DFT results

At the HSE06 level, MgCd2HgS4 in P3m1 (on the lattice of MgCd2HgSe4) shows a bulk modulus of 31 GPa. At the rev-vdW-DF2 level, trigonal Pt₃SSe₂Te₃ in P3m1 shows an atomic volume of 22.3 A^3/atom. According to PBEsol, monoclinic BaZrGeO₅ in C2/c has a ΔEf of -2.83 eV atom⁻¹. According to HISS, Co4PtSi5 in P4/m (remark: doubtful) has an atomic volume of 11.0 A^3/atom.